## ordered RhSn0.25Si0.75 (space group Pm, No. 6)
r2SCAN results
perceptual lightness L*: 75
a*: -2
CIELAB b*: 0.00
metric chroma C*ab: 2

## Pd6AuAl2 (space group C2/m, No. 12)
r2SCAN results
perceptual lightness L*: 82
a*: -1
CIELAB b*: 4
metric chroma C*ab: 4